Computed values

harmonic transition-state theory on r²SCAN+rVV10//rev-vdW-DF2 predicts that the reaction SiH3I* → SiH2I* + H* on Ni/Si-terminated NiSi(010) (axes b < a < c) (remark: the same calculation in rev-vdW-DF2 missed its lab check on barriers; it probably has a faster way to split) has a log10 of the forward rate constant in s⁻¹ at 200 °C of 12.4, a log10 of the forward rate constant in s⁻¹ at 300 °C of 12.6, a log10 of the forward rate constant in s⁻¹ at 400 °C of 12.7, a log10 of the backward rate constant in site⁻¹ s⁻¹ at 300 °C and unit coverages of 7.2 and a log10 of the reaction probability per gas-surface collision at 300 °C of 0.0. harmonic transition-state theory on RPBE//rev-vdW-DF2 predicts that the splitting of surface-bound SiCl₄ into surface-bound SiCl₃ and one chlorine adatom on the Si termination of C54-TiSi₂(111) precovered with N(CH₃)₂ at an areal density of 3.7 nm⁻² (slab area 1.36 × 10⁻¹⁴ cm² per cell) (remark: the barrier may be too high, as the path starts above the reactants' lowest state; may be too fast, as any rise to the separated fragments isn't counted; the reactant is unbound in this method, so this means little) has a log10 of the forward rate constant in s⁻¹ at 200 °C of -9.4, a log10 of the forward rate constant in s⁻¹ at 300 °C of -5.5 and a log10 of the forward rate constant in s⁻¹ at 400 °C of -2.7. harmonic transition-state theory on rev-vdW-DF2 predicts that Al(iPr-amd)Cl₂* → AlCl₂* + iPr-amd* over Al-terminated Ni₂Al₃(101̄1) (iPr-amd: N,N'-diisopropylacetamidinate) (remark: this method missed its lab check on barriers) has a log10 of the forward rate constant in s⁻¹ at 200 °C of 6.4, a log10 of the forward rate constant in s⁻¹ at 300 °C of 7.8, a log10 of the forward rate constant in s⁻¹ at 400 °C of 8.7, a log10 of the backward rate constant in site⁻¹ s⁻¹ at 300 °C and unit coverages of 1.6 and a log10 of the reaction probability per gas-surface collision at 300 °C of 0.0. harmonic transition-state theory on r²SCAN+rVV10//rev-vdW-DF2 predicts that the dissociation of adsorbed CH₃CH₂CHC into adsorbed CH₃CHCHC and H on Rh(100) (remark: the same calculation in rev-vdW-DF2 missed its lab check on barriers) has a log10 of the forward rate constant in s⁻¹ at 200 °C of 9.5, a log10 of the forward rate constant in s⁻¹ at 300 °C of 10.1, a log10 of the forward rate constant in s⁻¹ at 400 °C of 10.5 and a log10 of the backward rate constant in site⁻¹ s⁻¹ at 300 °C and unit coverages of 6.5. harmonic transition-state theory on rev-vdW-DF2 gives the reaction Cu(dmap)2* + H* → Cu(dmap)* + Hdmap* on Al-terminated θ-CuAl2(001) precovered with 16.4 H per nm² (1.83 nm² cell, Hdmap: 1-dimethylamino-2-propanol, dmap: 1-dimethylamino-2-propoxide) (remark: this method missed its lab check on clean surfaces' barriers; the surface itself rearranges; a bond is so stretched that an adsorbate may be little more than its pieces; the layer rearranges into a higher form than its reference, and a lower one may exist; an adsorbed state may be short-lived; it may split as it lands; the barrier may be far too high, as the path may not begin at the reactant's lowest pose; may include a further rebuilding of the surface; may be too fast, as any rise to the separated fragments isn't counted) a common logarithm of the rate constant of the forward reaction in s⁻¹ per site, at 200 °C and unit coverages of -19.9, a common logarithm of the rate constant of the forward reaction in s⁻¹ per site, at 300 °C and unit coverages of -14.1 and a common logarithm of the rate constant of the forward reaction in s⁻¹ per site, at 400 °C and unit coverages of -10.1. harmonic transition-state theory on r²SCAN+rVV10//rev-vdW-DF2 predicts that the reaction Mo((CH₃)₃CN)2(N(CH₃)₂)2* → Mo((CH₃)₃CN)2(CH₃NCH₂)(N(CH₃)₂)* + H* on Mo(110) precovered with 14.3 Al per nm² (slab area 1.75 × 10⁻¹⁴ cm² per cell) (remark: the same calculation in rev-vdW-DF2 missed its lab check on clean surfaces' barriers; may be too fast, as any rise to the separated fragments isn't counted) has a log10 of the forward rate constant in s⁻¹ at 200 °C of 3.3, a log10 of the forward rate constant in s⁻¹ at 300 °C of 5.0, a log10 of the forward rate constant in s⁻¹ at 400 °C of 6.3 and a log10 of the reaction probability per gas-surface collision at 300 °C of 0.0. harmonic transition-state theory on RPBE//rev-vdW-DF2 predicts that CH₃OH(ads) → CH₃O(ads) + H(ads) on Ir(211) with 1.6 nm⁻² of preadsorbed hexafluoroacetylacetonate (1.82 nm² cell, hfac: hexafluoroacetylacetonate) has a log10 of the forward rate constant in s⁻¹ at 200 °C of 6.3, a log10 of the forward rate constant in s⁻¹ at 300 °C of 7.5, a log10 of the forward rate constant in s⁻¹ at 400 °C of 8.3 and a log10 of the backward rate constant in site⁻¹ s⁻¹ at 300 °C and unit coverages of 2.9. harmonic transition-state theory on RPBE//rev-vdW-DF2 predicts that the reaction NH3* + O* → NH2* + OH* on Ru(10-15) precovered with 8.9 O per nm² (1.35 nm² cell) (remark: the layer rearranges into a higher form than its reference, and a lower one may exist; the search may have missed a lower arrangement of the layer) has a common logarithm of the rate constant of the forward reaction in s⁻¹ per site, at 200 °C and unit coverages of 0.8, a common logarithm of the rate constant of the forward reaction in s⁻¹ per site, at 300 °C and unit coverages of 2.9 and a common logarithm of the rate constant of the forward reaction in s⁻¹ per site, at 400 °C and unit coverages of 4.4. harmonic transition-state theory on optB88-vdW//rev-vdW-DF2 predicts that the reaction SiH3CH3* → SiH2CH3* + H* on Si-terminated MnP-type RhSi(011) (axes b < a < c) precovered with 4.4 CH2CHCH2 per nm² (slab area 1.58 × 10⁻¹⁴ cm² per cell) (remark: the same calculation in rev-vdW-DF2 missed its lab check on clean surfaces' barriers; the barrier may be too high, as the path starts above the reactants' lowest state; the saddle is mainly another motion than the bond's breaking) has a log10 of the forward rate constant in s⁻¹ at 200 °C of 0.7, a log10 of the forward rate constant in s⁻¹ at 300 °C of 2.4, a log10 of the forward rate constant in s⁻¹ at 400 °C of 3.6, a log10 of the backward rate constant in site⁻¹ s⁻¹ at 300 °C and unit coverages of 2.7 and a log10(reaction probability per collision from the gas) at 300 °C, site blocking by the layer ignored of -9.1. harmonic transition-state theory on RPBE//rev-vdW-DF2 gives SiH₄* + F* → SiH₃* + HF* on the Si-terminated (021) surface of ZrSi₂, indexed with axes c < a < b (remark: only an estimate, as no saddle converged) a common logarithm of the rate constant of the forward reaction in s⁻¹ per site, at 200 °C and unit coverages of 1.6, a common logarithm of the rate constant of the forward reaction in s⁻¹ per site, at 300 °C and unit coverages of 3.5, a common logarithm of the rate constant of the forward reaction in s⁻¹ per site, at 400 °C and unit coverages of 4.8 and a log10 of the backward rate constant in site⁻¹ s⁻¹ at 300 °C and unit coverages of 6.1. harmonic transition-state theory on r²SCAN+rVV10//rev-vdW-DF2 predicts that the decomposition of surface-bound CH₃CH to surface-bound CH₃ and CH on aluminum-terminated NiAl(100) (remark: the same calculation in rev-vdW-DF2 missed its lab check on barriers) has a log10 of the forward rate constant in s⁻¹ at 200 °C of -7.2, a log10 of the forward rate constant in s⁻¹ at 300 °C of -3.5, a log10 of the forward rate constant in s⁻¹ at 400 °C of -1.0 and a log10 of the backward rate constant in site⁻¹ s⁻¹ at 300 °C and unit coverages of -9.9. harmonic transition-state theory on RPBE//rev-vdW-DF2 predicts that the reaction cyclo[CH(SiH2)CHCHCHCH]* → (Cp)* + SiH2* on Si-terminated Mo5Si3(110) has a log10 of the forward rate constant in s⁻¹ at 200 °C of 3.6, a log10 of the forward rate constant in s⁻¹ at 300 °C of 5.4, a log10 of the forward rate constant in s⁻¹ at 400 °C of 6.7 and a log10 of the backward rate constant in site⁻¹ s⁻¹ at 300 °C and unit coverages of 8.9. harmonic transition-state theory on rev-vdW-DF2 gives the reaction Hf(CH3)2Cp2* → Hf(CH3)2(Cp)* + (Cp)* on Si-terminated HfSi(210) (axes b < c < a) (remark: this method missed its lab check on barriers; DFT didn't follow the whole path) a log10 of the forward rate constant in s⁻¹ at 200 °C of -0.2, a log10 of the forward rate constant in s⁻¹ at 300 °C of 1.9, a log10 of the forward rate constant in s⁻¹ at 400 °C of 3.4, a log10 of the backward rate constant in site⁻¹ s⁻¹ at 300 °C and unit coverages of -8.4 and a log10 of the reaction probability per gas-surface collision at 300 °C of -5.4. harmonic transition-state theory on RPBE//rev-vdW-DF2 gives the reaction NH2* → NH* + H* on Sc/Si-terminated ScSi(010) (axes c < a < b) a log10 of the forward rate constant in s⁻¹ at 200 °C of -6.0, a log10 of the forward rate constant in s⁻¹ at 300 °C of -2.6, a log10 of the forward rate constant in s⁻¹ at 400 °C of -0.2 and a log10 of the backward rate constant in site⁻¹ s⁻¹ at 300 °C and unit coverages of 2.5. harmonic transition-state theory on rev-vdW-DF2 predicts that the reaction Si3H8* → SiH3SiH2* + SiH3* on Ru/Si-terminated CsCl-type RuSi(110) precovered with 6.2 CO per nm² (slab area 0.97 × 10⁻¹⁴ cm² per cell) (remark: this method missed its lab check on clean surfaces' barriers; it may split as it lands; the barrier may be too high, as the path starts above the reactants' lowest state; the saddle has no imaginary mode on a rigid slab; the surface itself rearranges) has a log10 of the forward rate constant in s⁻¹ at 200 °C of 1.0, a log10 of the forward rate constant in s⁻¹ at 300 °C of 2.9 and a log10 of the forward rate constant in s⁻¹ at 400 °C of 4.3. harmonic transition-state theory on rev-vdW-DF2 predicts that the reaction Zr(N(CH3)2)2* → Zr(CH3NCH2)(N(CH3)2)* + H* on Al-terminated D023-ZrAl3(110) (remark: this method missed its lab check on barriers; the barrier may be too low, as DFT didn't follow the whole path) has a log10 of the forward rate constant in s⁻¹ at 200 °C of 8.4, a log10 of the forward rate constant in s⁻¹ at 300 °C of 9.2, a log10 of the forward rate constant in s⁻¹ at 400 °C of 9.7 and a log10 of the backward rate constant in site⁻¹ s⁻¹ at 300 °C and unit coverages of 8.9. harmonic transition-state theory on RPBE//rev-vdW-DF2 predicts that the reaction SiH2Cl2* → SiH2Cl* + Cl* on Si-terminated NiSi2(111) precovered with 8.7 Cl per nm² (1.15 nm² cell) (remark: the surface itself rearranges; the barrier may be too high, as the path starts above the reactants' lowest state; the layer rearranges into a higher form than its reference, and a lower one may exist; the reactant is unbound in this method, so this means little) has a log10 of the forward rate constant in s⁻¹ at 200 °C of -36.7, a log10 of the forward rate constant in s⁻¹ at 300 °C of -28.4 and a log10 of the forward rate constant in s⁻¹ at 400 °C of -22.5. harmonic transition-state theory on rev-vdW-DF2 predicts that the surface reaction Cu(CH₃C(CH₂)CH₃)(ad) → Cu(ad) + CH₃C(CH₂)CH₃(ad) on Al/Cu-terminated η2-CuAl (001) in the b < c < a axis convention (remark: this method missed its lab check on barriers) has a log10 of the forward rate constant in s⁻¹ at 200 °C of 2.8, a log10 of the forward rate constant in s⁻¹ at 300 °C of 4.6, a log10 of the forward rate constant in s⁻¹ at 400 °C of 5.9 and a log10 of the backward rate constant in site⁻¹ s⁻¹ at 300 °C and unit coverages of 4.8. harmonic transition-state theory on RPBE//rev-vdW-DF2 gives the reaction HCl* → Cl* + H* on Si-terminated PtSi(011) (axes b < a < c) precovered with 6.3 Cl per nm² (slab area 1.58 × 10⁻¹⁴ cm² per cell) (remark: the surface itself rearranges) a log10 of the forward rate constant in s⁻¹ at 200 °C of -2.2, a log10 of the forward rate constant in s⁻¹ at 300 °C of 0.1, a log10 of the forward rate constant in s⁻¹ at 400 °C of 1.7 and a log10(reaction probability per collision from the gas) at 300 °C, site blocking by the layer ignored of -14.2. harmonic transition-state theory on RPBE//rev-vdW-DF2 predicts that the reaction SiCl2CH3* → CH3* + SiCl2* on Mo/Si-terminated tetragonal MoSi2(110) has a log10 of the forward rate constant in s⁻¹ at 200 °C of -0.6, a log10 of the forward rate constant in s⁻¹ at 300 °C of 1.7, a log10 of the forward rate constant in s⁻¹ at 400 °C of 3.4 and a log10 of the backward rate constant in site⁻¹ s⁻¹ at 300 °C and unit coverages of 7.0. harmonic transition-state theory on optB88-vdW//rev-vdW-DF2 gives the reaction SiH2Cl2* → SiHCl2* + H* on Si-terminated CoSi2(111) precovered with 1.8 PF3 per nm² (1.12 nm² cell) (remark: the same calculation in rev-vdW-DF2 missed its lab check on clean surfaces' barriers) a log10 of the forward rate constant in s⁻¹ at 200 °C of 5.3, a log10 of the forward rate constant in s⁻¹ at 300 °C of 6.5, a log10 of the forward rate constant in s⁻¹ at 400 °C of 7.3, a log10 of the backward rate constant in site⁻¹ s⁻¹ at 300 °C and unit coverages of 1.4 and a log10(reaction probability per collision from the gas) at 300 °C, site blocking by the layer ignored of -4.8. harmonic transition-state theory on r²SCAN+rVV10//rev-vdW-DF2 predicts that the reaction cyclo[C(CH2CH3)CH2CH2CH2CH]* → cyclo[C(CH2CH3)CH2CH2CHCH]* + H* on Al/Ru-terminated RuAl(110) (remark: the same calculation in rev-vdW-DF2 missed its lab check on barriers; the slab's lower magnetic state isn't used) has a log10 of the forward rate constant in s⁻¹ at 200 °C of 11.0, a log10 of the forward rate constant in s⁻¹ at 300 °C of 11.4, a log10 of the forward rate constant in s⁻¹ at 400 °C of 11.7, a log10 of the backward rate constant in site⁻¹ s⁻¹ at 300 °C and unit coverages of 5.4 and a log10 of the reaction probability per gas-surface collision at 300 °C of 0.0. harmonic transition-state theory on rev-vdW-DF2 predicts that CH₂CHCH₂* dissociation to CH₂CCH₂* + H* on the (100) face of Ni-terminated δ-Ni₂Si, axes chosen so that b < a < c, carrying 1.9 Cl per nm² (slab area 1.05 × 10⁻¹⁴ cm² per cell) (remark: this method missed its lab check on clean surfaces' barriers) has a log10 of the forward rate constant in s⁻¹ at 200 °C of 1.3, a log10 of the forward rate constant in s⁻¹ at 300 °C of 3.3 and a log10 of the forward rate constant in s⁻¹ at 400 °C of 4.8.